Co4 Ir8 Mo1 Ta3 (Cm) by BLYP (remark: doubtful: it includes the strain energy of another functional's geometry) => mixing enthalpy with respect to Ama2 TaIr₂Co and Ama2 MoIr₂Co -6.166 meV atom⁻¹
Co2 Ir4 Mo1 Ta1 (Pm) by BLYP (remark: doubtful: it includes the strain energy of another functional's geometry) => mixing enthalpy with respect to Ama2 TaIr₂Co and Ama2 MoIr₂Co -5.954 meV atom⁻¹